a Ge dangling bond (backed by three Ge) near the interface of Al2O3 on Ge(001), 0.6 Å into the Ge from interface 2, the lower (001) face of Ge against Al2O3, total charge 0, reaction: among the atoms of Ge• + HCl, a step that breaks O-Al, Al-Cl, O-H and Al-Cl and forms Ge-Cl, Ge-H and Al-O by r2SCAN+rVV10 (remark: one path at one site in one model; a more direct path may be much lower; more than one step, with one saddle converged; not checked against measurements) -> energy of the transition state relative to the neutral dangling bond alone and HCl in the gas 1.15 eV
N3≡Ga• dangling bond near the SiO$_{2}$/GaN polar-face interfaces, 0.7 Å into the GaN from interface 1, the Ga face, (0001), of GaN against SiO2, total charge 0, reaction: Ga• + HCl → Ga-Cl + H by r²SCAN (remark: one path at one site in one model; the released atom ends up bonded, not free; an end point may not be fully relaxed; more than one step, with one saddle converged; not checked against measurements) -> energy of the transition state relative to the neutral dangling bond alone and HCl in the gas 1.26 eV
Si-centred dangling bond with O₂Si back-bonds near the interface of SiO$_{2}$ grown on Si(111), 1.4 Å into the amorphous SiO2 from interface 1, total charge 0, reaction: Si• + HCl → Si-Cl + H by RPBE (remark: one path at one site in one model; the released atom ends up bonded, not free; more than one step, with one saddle converged; not checked against measurements) -> energy of the transition state relative to the neutral dangling bond alone and HCl in the gas 1.18 eV
dangling bond on a silicon atom with two Si and one O nearest neighbors, in the vicinity of the HfSiO$_{4}$/Si(001) interface, 0.7 Å into the Si from interface 1, the upper (001) face of Si against HfSiO4, total charge 0, reaction: among the atoms of Si• + HCl, a step that breaks O-Hf and O-H and forms Si-H and Si-Cl by r2SCAN+rVV10 (remark: one path at one site in one model; a more direct path may be much lower; not checked against measurements) -> energy of the transition state relative to the neutral dangling bond alone and HCl in the gas 0.72 eV